Q: What does r2SCAN+rVV10 give for the reaction Ca-O + NH3 → Ca-NH2 + H-O of one molecule with one Ca-O bond in CaMgSi2O6 (amorphous) (at one 2.31 Å bond picked for a low transition state and for a low product, with the attacked Ca bonded to 6 O, and the leaving O to 1 Si and 2 Ca at angles of 108° and 132° to the bond, with the molecule beside it, before it reacts) (remark: a learned potential made the glass; other bonds change too)?
A: The Bader charge on Ca at the site of attack is 1.66 e, the net atomic charge of the leaving O from Bader analysis is -1.56 e, the Bader charge on the N atom of the molecule is -1.38 e and the q_Bader(transferred H) is 0.52 e.

Task: estimate the HSE06 result for interstitial Zn in C [Fd-3m] (with the pure elements as reservoirs) (remark: a lower state may be missing; not converged with the cell's size; not checked against measurements).
Answer: defect formation energy at the valence band maximum (q = -1) 21.64 eV

Q: What does r2SCAN ΔSCF on r2SCAN+rVV10 geometries give for an O atom (in C2HCoO2; bonded to C; one of 2 alike) of the adsorbed product of the step Si-H* + CoCp(CO)2 → Si-Co(CO)2* + CpH on dimerized Si(100) (2×1) with a monolayer of H, one on each dimer atom (adsorption density 0.85 nm⁻²) (remark: not checked against measurements; the product may have lower forms)?
A: The core-level O 1s binding-energy shift (relative to O bonded to C in gaseous CoCp(CO)2) is -1.79 eV, the initial-state part of the O 1s shift (relative to O bonded to C in gaseous CoCp(CO)2) is 0.01 eV and the final-state (screening) part of the O 1s shift (relative to O bonded to C in gaseous CoCp(CO)2) is -1.80 eV.

Task: estimate the r2SCAN+rVV10 result for the etch step (*N)2(*NH)SiCl + HF(g) + H2O(g) → (*N)2SiClF···*NH2 + H2O(g) (HF adding across the Si-N back bond (to *NH), with H2O as the proton's relay) on β-Si3N4(0001) with NH2 and NH coverages of 6.0 and 6.0 nm⁻² (periodic slab with a lateral area of 1.50 nm²) (remark: other bonds change too).
Answer: change in zero-point energy from isolated reactants to isolated products 0.12 eV

Task: estimate the PBEsol result for the band of the bend of OH bonded to Ga and In (the highest in wavenumber of 5 such; one mode per cell) at the reacting site after the step O-SiH2(NEt2)* + H2O → O-SiH2(OH)* + HNEt2 (earlier: SiH2(NEt2)2 binds at O-H and loses NEt2 as HNEt2) on amorphous InGaZnO4 surface model (OH coverage = 6.9 nm⁻²) (lateral cell size 1.2 nm²) (remark: not checked against measurements; one small patch, and a learned potential made the glass; the product may have lower forms).
Answer: out-of-plane IR intensity per cell 4.6 km/mol

Task: estimate the PBEsol ΔSCF on r2SCAN+rVV10 geometries result for a C atom (in a molecule with no bond to the surface; bonded to 2 H, C and P) of intact adsorbed BuPO3H2 on α-cristobalite SiO2(101) with 2.4 OSiMe3 and 2.4 OH per nm² (coverage 0.61 per nm²) (remark: not checked against measurements; one of several forms of this termination).
Answer: core-level C 1s binding-energy shift (relative to C bonded to 2 H, C and P in gaseous BuPO3H2) -0.94 eV

Q: What does rev-vdW-DF2 give for COH* → CO* + H* on Rh(100)?
A: The transition-state O–H bond length for the bond being broken is 1.36 angstrom, the ν_imag of the transition state (magnitude, slab frozen) is 1504 cm⁻¹, the net Bader charge on the adsorbate in the activated complex is -0.32 e and the zero-point energy correction to the forward activation energy is -0.17 eV.

Task: estimate the HSE06 result for the S–B complex (SGe–BGe) in diamond-cubic germanium (at the measured lattice, charge 0, spin 1/2, about Cs symmetry, nucleus: S with 1 B at 2.01 Å and 2 Ge at 2.46 Å, part of the defect, 2.96 Å from the atom with the most spin) (remark: the isotropic part lacks core polarization).
Answer: smallest-magnitude principal value of the ³³S hyperfine tensor 97.5 MHz, sulfur-33 hyperfine interaction principal value of second-largest magnitude 98.5 MHz and sulfur-33 hyperfine interaction principal value of greatest magnitude 126 MHz

Q: What does harmonic transition-state theory on rev-vdW-DF2 give for the reaction Ni(cyclo[C(CHCH3)CHCHCHCH])(EtCp)* → Ni(EtCp)* + cyclo[C(CHCH3)CHCHCHCH]* on Ni(111) (remark: this method missed its lab check on barriers; an adsorbate's ring lies on the surface, and has nearly left its metal)?
A: The log10(k1/s⁻¹), forward step, T = 200 °C is 8.8, the log10(k1/s⁻¹), forward step, T = 300 °C is 9.6 and the log10(k1/s⁻¹), forward step, T = 400 °C is 10.2.

Q: What does PBE0-D3(BJ)//ωB97X-D3(BJ) give for the gas-phase dissociative electron attachment e⁻ + Pd(NH2)(acac) → Pd(acac)⁻ + NH2 (acac: acetylacetonato) (remark: not checked against measurements)?
A: The 0 K thermochemical threshold energy is 1.46 eV.

Task: estimate the r2SCAN on HSE06 geometries result for the O–N complex (ON–NB) in hexagonal boron nitride (at the measured lattice, charge 0, spin 1/2, about Cs symmetry, nucleus: N with 2 N at 1.39 Å, part of the defect and with the most spin).
Answer: ¹⁴N quadrupole coupling constant e²qQ/h 4.56 MHz and spin-up minus spin-down electron count in the atom's Voronoi cell 0.667 electrons

Task: estimate the ωB97M(2) with measured sublimation enthalpies and rev-vdW-DF2's formation energy of the solid result for the reaction Co(CO)4(g) + SiH3N(CH3)2(g) → CoSi(s) + CH3NCH2(g) + 4 CO(g) + 2 H2(g) (remark: the same calculation in ωB97M-V missed its lab check).
Answer: enthalpy of reaction at 298 K 2.99 eV

Task: estimate the r2SCAN on r2SCAN+rVV10 geometries result for a surface O atom (bonded to 3 Hf, and to Mg of the adsorbate; 0.6 Å below the adsorbate-free surface's top heavy atom; one of 2 alike) beside intact adsorbed MgCp2 on clean monoclinic HfO2(-111) surface (adsorption density 0.76 nm⁻²) (remark: partly dissociated, with a bond stretched by over 18%).
Answer: ground-state Bader charge of O -1.41 e, Bader charge on O in the core-hole state, including the charge of the hole -0.85 e and peak-to-peak variation of the initial-state oxygen 1s shift among like atoms 0.33 eV

Task: estimate the DD-r2SCAN result for the C–C complex (C_i–C_Si) in 4H-silicon carbide [P63mc] (minimum-energy configuration at every charge state) (remark: not checked against measurements).
Answer: Ω_rel for q = +1 with EF at the valence-band maximum 0.7 Å^3, charge-state +1 relaxation volume, Fermi level pinned to the conduction band edge 1.1 Å^3, strain derivative of the defect formation energy, dE_f/dε, for biaxial tension in the (001) plane, q = +1, EF at the VBM -41 meV/%, strain sensitivity of the defect formation energy under [100] uniaxial tensile stress, signed minimum over orientations (q = +1, Fermi level at VBM) -86 meV/% and strain coefficient of the formation energy (tension positive) for uniaxial loading along [100] with free lateral relaxation, most positive over orientations, charge +1, Fermi level at EV 123 meV/%

Task: estimate the RPBE on r2SCAN geometries result for a Sb dopant on an Al site (SbAl) in cubic platinum dialuminide [Fm-3m] (remark: not checked against measurements).
Answer: dissolution energy of Sb with elemental bulk Sb and Al as reference states 1.00 eV

Q: What does r2SCAN give for a Cl interstitial (Cl_i) in cubic silver [Fm-3m] (energetically preferred site, Cl with 6 neighboring Ag)?
A: The Bader charge on Cl is -0.56 e and the Cl Bader volume is 16.4 Å^3.